DFT results

Compound; Symmetry; System; Functional; Remark; Result; experiment
alpha-PbO2-type tin dioxide; Pbcn, #60; Cl_O; HSE06; -; "(1+/0) donor level above the valence band 3.11 eV; (1+/0) donor level below the conduction band 0.02 eV"; SnO2 (rutile, P42/mnm): defect level below the conduction band = 0.12 eV (for Cl, donor)
Sr2Bi2O2S3; C2/m, #12; Sr_Bi; r2SCAN with HSE06 band edges; -; "(0/1-) acceptor level above the valence band 0.01 eV; (0/1-) acceptor level below the conduction band 2.07 eV"; -
ordered CaHf0.5Zr0.5O3; P21/c, #14; N_O, on the 4e position, fractional coordinates 0.14, 0.2, 0.44; r2SCAN with HSE06 band edges; further charges may be stable; "(3+/2+) triple donor level above the valence band 1.38 eV; (3+/2+) triple donor level below the conduction band 4.48 eV; (2+/0) transition level above the valence band 1.85 eV; (2+/0) transition level below the conduction band 4.00 eV; (0/1-) acceptor level above the valence band 2.26 eV; (0/1-) acceptor level below the conduction band 3.59 eV"; -
Cu2AlBSe4; I-4, #82; V_Cu, 2c site (0, 0.5, 0.25); r2SCAN with HSE06 band edges; -; "(0/1-) acceptor level above the valence band 0.10 eV; (0/1-) acceptor level below the conduction band 2.54 eV"; -
bixbyite In2O3; Ia-3; Ga on In's site next to Ti on In's site; r²SCAN; -; (2+/1+) double donor level above the valence band -0.26 eV; -
cubic boron arsenide; -; (H_i + V_As) complex; r²SCAN; "v_As–H_i(0) can rearrange into a lower defect; v_As–H_i can rearrange into a lower defect"; (1+/0) donor level above the valence band 0.19 eV; -
ordered Cd0.125Zn0.875Se; F-43m, #216; V_Zn, Wyckoff position 4b at (0.5, 0.5, 0.5); r2SCAN with HSE06 band edges; -; "(1-/2-) double acceptor level above the valence band 0.88 eV; (1-/2-) double acceptor level below the conduction band 1.34 eV"; -
RbTmP4O12; P21/c; Rb vacancy; HSE06; "further charges may be stable; 4f levels left out"; "(0/1-) acceptor level above the valence band 0.65 eV; (0/1-) acceptor level below the conduction band 6.93 eV"; -
GaPoBr; P21/c, #14; Zn_Ga; r2SCAN+rVV10 with HSE06 band edges; further charges may be stable; "(0/1-) acceptor level above the valence band 0.71 eV; (0/1-) acceptor level below the conduction band 1.49 eV"; -
CdIn2GeAs4; I-42m, #121; V_In; HSE06; further charges may be stable; "(1+/0) donor level above the valence band 0.47 eV; (1+/0) donor level below the conduction band 0.00 eV"; -
Ta3N5; Cmcm; O on N's site, site 8f at 0 0.05 0.12; r2SCAN with HSE06 band edges; -; "(1+/0) donor level above the valence band 2.23 eV; (1+/0) donor level below the conduction band 0.00 eV"; -
ordered CdGe0.5Si0.5P2; I-4, #82; Cr_Ge; r2SCAN with HSE06 band edges; -; "(1+/0) donor level above the valence band 0.09 eV; (1+/0) donor level below the conduction band 2.00 eV; (0/1-) acceptor level above the valence band 1.18 eV; (0/1-) acceptor level below the conduction band 0.91 eV; (1-/2-) double acceptor level above the valence band 1.80 eV; (1-/2-) double acceptor level below the conduction band 0.29 eV"; -
BeCN2; I-4m2, #119; Cu_Be; r2SCAN with HSE06 band edges; -; "(1+/0) donor level above the valence band 0.35 eV; (1+/0) donor level below the conduction band 4.65 eV; (0/1-) acceptor level above the valence band 1.72 eV; (0/1-) acceptor level below the conduction band 3.29 eV"; -
FeSi4As4; P1, #1; V_Si, Wyckoff site 1a, x = 0.24, y = 0.35, z = 0.44; r2SCAN with HSE06 band edges; further charges may be stable; "(2-/3-) triple acceptor level above the valence band 1.52 eV; (2-/3-) triple acceptor level below the conduction band 0.23 eV"; -
Na14Mg2Te9; P-3; Sb on Te's site, site 6g at 0.05 0.69 0.66; r2SCAN+rVV10 with HSE06 band edges; -; "(3+/1+) transition level above the valence band 0.23 eV; (3+/1+) transition level below the conduction band 2.79 eV; (1+/0) donor level above the valence band 0.61 eV; (1+/0) donor level below the conduction band 2.42 eV; (0/1-) acceptor level above the valence band 1.54 eV; (0/1-) acceptor level below the conduction band 1.49 eV"; -
alpha-SrSiO3; C2/c; interstitial O; HSE06; further charges may be stable; "(1+/0) donor level above the valence band 0.74 eV; (1+/0) donor level below the conduction band 5.68 eV; (0/2-) transition level above the valence band 3.17 eV; (0/2-) transition level below the conduction band 3.25 eV"; -